## an isolated pair of neutral S and Re atoms, lowest electronic state found, classical scattering by the repulsive part of the potential, Re striking S at rest, by laboratory energy
scalar-relativistic r2SCAN results
remark: not checked against measurements
nuclear stopping cross section (at 681 eV): 683 eV Å²
nuclear stopping cross section (at 2042 eV): 1290 eV Å²
nuclear stopping cross section (at 6808 eV): 2290 eV Å²
nuclear stopping cross section (at 20424 eV): 3530 eV Å²